Simulation summary

Calculations on a neutral native ruthenium interstitial (Ruᵢ) in RuTlTeO₆ (space group P312) (27-atom supercell) with r2SCAN yield a density of states within about 0.4 eV of the Fermi energy of 0.338 states/eV per atom, a spin polarization ratio near the Fermi energy of -31.95 %, a total magnetization of the cell of 4.344 μB and a largest on-site spin moment of 1.028 μB.
With SevenNet-l3i5 (machine-learned potential), we obtain for AuNiBi₂(101̄0) surface (space group P3̄m1) (7.5 Å thick) a specific surface energy of 0.35 J m⁻².
Calculations on the (10-10) surface of Hf3Pd2In3 (space group P-62m) (19.3 Å film) with PBEsol yield a specific surface energy of 1.84 J m⁻².
Calculations on the (110) surface of In6Ga2Bi (space group C2/m) (8.5 Å film) with vdW-DF3-opt1 yield a density of states within about 0.2 eV of the Fermi energy of 0.412 states/eV per atom.
With HSE06, we obtain for the (110) surface of MgTaRuIr (space group F-43m) (19.8 Å film) (remark: doubtful) a work function of 4.37 eV.
Calculations on Pb substituting for Sn (8-fold site) in YMn6Ga2Sn4 (space group P6/mmm) (1 in 12) with PBEsol+DMFT yield a maximum long-time d-shell magnetic moment in the paramagnetic phase of 2.399 μB and a largest equal-time local magnetic moment of any d shell of 2.914 μB.
Calculations on WAlO₄(010) surface (space group Cmmm) (10.0 Å thick) with LDA yield a density of states within about 0.2 eV of the Fermi energy of 0.374 states/eV per atom.
With HSE06, we obtain for the (100) surface of Ti2VO6 (space group Pnnm) (4.7 Å film) a mean distance to the closest neighbouring atom of 1.822 angstrom, a film thickness (nucleus to nucleus) of 4.335 angstrom and a shortest interatomic distance of 1.808 angstrom.
With r2SCAN, we obtain for Sc₃CuZn₃Si₂ (space group P6̄2m) a formation energy from the elements of -0.63 eV/atom.
Calculations on a neutral native gallium interstitial (Gaᵢ) in Sc₅Ga₂Si (space group Fmmm) (32 atoms per supercell, pure elements as reference) with r²SCAN+SOC (remark: doubtful: it includes the strain energy of another functional's geometry) yield an E_f of 0.86 eV.
Calculations on a copper-for-manganese substitution (Cu_{Mn}) in V₂MoMn (space group P4/mmm) (1 out of 8) with r²SCAN+rVV10 yield an energy of substitution of 0.79 eV.
With r2SCAN, we obtain for a bismuth-for-selenium substitution (Bi_{Se}) (next to 1 Sn and 2 Ta) in a sheet of TaSnSSe₃ (Bi doping level: 4.17%) a geometric thickness (center to center of the outermost atoms) of 3.761 angstrom, an average distance from the impurity site to the 3 nearest atoms of 2.974 angstrom and a relative variation of the area per atom of 1.323 %.
Calculations on a cobalt-for-iridium substitution (Co_{Ir}) in rutile-type IrO₂ (Co doping level: 12.5%) with r2SCAN yield a lattice constant a of 4.466 angstrom, a lattice constant c of 3.121 angstrom, an average distance from the impurity site to the 6 nearest atoms of 1.921 angstrom and a lattice volume change on a per-atom basis of -2.218 %.
With PET-OMat-S (machine-learned potential), we obtain for Pt₃Si(110) surface (space group C2/m) (13.6 Å thick) a specific surface energy of 1.26 J m⁻².
Calculations on Mg substituting for Te (site 5 of 5) in In7Te10 (space group R32) (1 in 20) with sX-LDA (remark: doubtful: a label or description may not fit the structure that was computed) yield a theoretical largest spacing between adjacent energy levels near the Fermi level of 0.653 eV and a theoretical energy separation between the highest filled and lowest empty states of 0.653 eV.
Calculations on a manganese-for-magnesium substitution (Mn_{Mg}) in Mg₂PdZn₅ (space group I4/mmm) (1 out of 8) with HSEsol yield a density of states within about 0.4 eV of the Fermi energy of 0.266 states/eV per atom, a spin polarization ratio near the Fermi energy of -5.51 % and a largest on-site spin moment of 4.249 μB.